First-principles data

[r2SCAN] Sr4LaO(BO3)3 (space group #8): energy of formation = -3.17 eV per atom
[r2SCAN] Bi7RhSi8O28 (space group P1): energy of formation = -2.20 eV per atom
[r2SCAN+rVV10] strontium dioxide (space group #139): energy of formation = -2.16 eV per atom [measured: formation enthalpy = -151.71 kcal/mol]
[HSE06] CuZn3InS5 (space group P1): energy of formation = -0.83 eV per atom
[r2SCAN+rVV10] HoH2I (space group #166): energy of formation = -1.06 eV per atom
[r2SCAN] In4AsP3 (space group #38): energy of formation = -0.38 eV per atom
[PBEsol] Hf2N (space group P42/mnm): energy of formation = -1.34 eV per atom
[r2SCAN] TaMn3 (space group #225): energy of formation = 0.07 eV per atom
[r2SCAN] CaPd2Cu3 (space group #191): energy of formation = -0.35 eV per atom
[r2SCANh] double perovskite barium magnesium tungstate (space group #225): energy of formation = -3.00 eV per atom
[r2SCAN+rVV10] Cs2AgAl3F12 (space group #166): energy of formation = -3.50 eV per atom
[r2SCAN+rVV10] InAsSe3 (space group R3m): energy of formation = -0.38 eV per atom